Ba$_{2}$LaTaO$_{6}$ (space group C2/m) by PBEsol => frequency of the lowest Γ-point optical mode (negative values denote imaginary frequencies) 64.80 cm-1
YRbO2 (space group R-3m) by MACE-MPA-0 (machine-learned potential) => V/N 20.3 Å³/atom
TaCu$_{2}$Al (space group Fm$\bar{3}$m) by r2SCAN+SOC => V/N 13.9 Å³/atom
Mg$_{2}$SiO$_{4}$ (space group Fd$\bar{3}$m) by r2SCAN+D3(BJ) => frequency of the lowest Γ-point optical mode (negative values denote imaginary frequencies) 213.2 cm-1, one-third of the trace of the high-frequency dielectric tensor 2.896, static refractive index n(0) averaged over directions 1.702, birefringence n$_{∥}$ − n$_{⊥}$ relative to the optic axis 0.000; vs experimental value: Mg2SiO4 (forsterite, Pnma): size of the birefringence = 0.035 (at 589 nm); Mg2SiO4 (olivine): refractive index = 1.651 (at 589 nm, mean index)